DFT results

MS0 predicts that AgMn$_{2}$InTe$_{4}$ (#121) ((001) biaxial strain, ε = -1.5%) has a maximum atom-resolved spin moment of 4.329 μB, an E(ε) − E(0) of 2.156 meV per atom and a mean in-plane stress σ$_{∥}$ (positive = tensile) of -0.545 GPa. OFR2 gives MgNiO$_{2}$ (#141) ((001)-plane biaxial strain: +2%, cell clamped out of plane) (remark: not the ground state) a maximum atom-resolved spin moment of 1.621 μB. LAK gives CaOsRuO$_{6}$ (#149) a maximum atom-resolved spin moment of 0.000 μB. hybrid DFT (HSE06) predicts that lithium nickel dioxide (#14) has a maximum atom-resolved spin moment of 0.875 μB.